Simulation summary

rev-vdW-DF2 run on otherwise H-covered Si(001)-2×1, band of the Si-H stretch of SiH bonded to Ge and two Si (one mode per cell) at the reacting site after the step SiH4(g) → SiH3* + H* (at the two atoms of one dimer (bare Si and bare Ge)), 2.4 nm² cell (remark: not checked against measurements; the product may have lower forms) finished: absolute IR intensity A per cell (E-field perpendicular to the surface) = 13 km/mol